First-principles data

tetragonal LaPd2As2 (I4/mmm), +1% isotropic strain within the (001) plane by PET-OMAD-S (machine-learned potential) → energy relative to the unstrained cell 1.848 meV/atom, mean in-plane stress, positive in tension 1.680 GPa
tetragonal Ba2ZrTiO6 (P4mm), +3% isotropic strain within the (001) plane by PET-MAD-S 1.6 (machine-learned potential) → energy relative to the unstrained cell 23.45 meV/atom, mean in-plane stress, positive in tension 8.574 GPa